Computed values

Mo-Ru compound MoRu3 (space group #194), dilute-limit Ag incorporation by r2SCAN -> silver heat of solution 1.24 eV, solution enthalpy ΔH_sol of Ag at the solid solubility limit 1.24 eV, change in supercell volume due to one Ag atom 2.7 Å^3